First-principles data

formula, system, functional, remark, "removal energy at the easiest site found, with any ligands taken from the surface [eV]"
"fluorinated wurtzite-phase ZnO(10-10) in a rearranged configuration with surface fluorine, at an adsorbed HF loading of 0.7/nm²", "removal of one surface atom as ZnF2(g), 1.34 nm² cell", rev-vdW-DF2//r2SCAN+rVV10, "not checked against measurements; a rebuilt layer, which a real surface needn't reach; an upper bound", 2.87
"Si0.5Ge0.5(100)-(2×1), with one Cl on each dimer atom, after adsorbing 3.3 O per nm²", "removal of one surface atom as GeO(g), 1.23 nm² cell", r2SCAN+rVV10, "not checked against measurements; a rebuilt layer, which a real surface needn't reach; an upper bound; one random arrangement of the alloy", 4.86